pristine rhodium (111) substrate, C atom (in a molecule with no bond to the surface; bonded to 3 H and C; one of 4 alike) of intact adsorbed SiH3(NiPr2), coverage 1.01 per nm²
functional: PBEsol ΔSCF on r²SCAN+rVV10 geometries
remark: its lab check passed, but had no case like this; at best metastable, as a reacted form is lower
BE(C 1s) relative to the Fermi edge with single-line experimental calibration: 283.87 eV

adsorbate-free Y₂O₃(111) in the bixbyite structure, C atom (in C2H5S; bonded to 3 H and C) of reacted EtSH (split into C2H5S (on Y) and H (on O)), coverage 0.52 per nm²
functional: HSE06 ΔSCF on r²SCAN+rVV10 geometries
remark: its lab check passed, but had no case like this; other products may be lower
binding energy Eb of the carbon 1s level with respect to the vacuum level of the surface without adsorbates (calibrated to one measured line): 289.80 eV